* stannite-type Cu2ZnSnSe4, Zr_{Sn} defect, 1 in 5: r2SCAN calculated widest gap near the Fermi level 0.257 eV, calculated gap between filled and empty levels 0.257 eV; vs experiment: undoped Cu2ZnSnSe4 (I-4): band gap 1.0 eV (direct)
* triclinic TaV3O10 (space group P1): CHGNet 0.3.0 (machine-learned potential) transverse speed of sound in a polycrystal 2.645 km/s, elastic Debye temperature 388.9 K
* hexagonal V5Si3, Sb_{Si} defect, 1 in 12: r2SCAN+rVV10 (remark: doubtful) density of states within about 0.4 eV of the Fermi level 0.699 states/eV per atom, spin polarisation near the Fermi level -1.22 %, net spin moment of the cell 0.289 μB, largest spin moment on one atom 0.917 μB
* CaNi2In2 (space group C2/m), (010) surface, 6.0 Å film: r2SCAN+rVV10 density of states within about 0.2 eV of the Fermi level 0.639 states/eV per atom
* monoclinic KNaZnSe2 (001) (space group C2/c), 5.4 Å film: HSE06 calculated smallest direct gap 2.865 eV
* orthorhombic K2TlBr3 (space group Immm): LAK (remark: doubtful: it includes the strain energy of another functional's geometry) energy of formation -1.82 eV/atom
* UIr3 (space group Pm-3m), (111) surface, 4.6 Å film: LDA+SOC work function 4.34 eV
* La2Y2Sn2O (space group I4/mmm), neutral Y vacancy, 35-atom cell: HSE06 density of states within about 0.4 eV of the Fermi level 0.589 states/eV per atom